Simulation summary

## ordered Hf₀.₅Zr₀.₅O₂ in Cmmm, Re replacing Zr (Re_{Zr})
DFT (r2SCAN) results
Re–O nearest-neighbour bond length for charge -1: 2.07 Å
Re off-site displacement, q = -1: 0.00 Å
Re–O nearest-neighbour bond length for charge -2: 2.07 Å
Re off-site displacement, q = -2: 0.19 Å
Re–O nearest-neighbour bond length for charge -3: 2.06 Å
Re off-site displacement, q = -3: 0.25 Å